DFT results

Q: What does HSE06 give for Co replacing Y (Co_Y) in cubic O3Y2 (charge +2, spin 3, on the Y site with 6 O at a mean 2.28 Å, about C1 symmetry, nucleus: Y with 6 O at 2.20 to 2.45 Å, 3.81 Å from the atom with the most spin) (remark: hardly checked against measurements for such a metal; a lower, rearranged state exists; the isotropic part lacks core polarization)?
A: The isotropic HFCC of ⁸⁹Y is 1.13 MHz and the Y-89 axial HFCC b (A∥ = a_iso + 2b) is -0.19 MHz.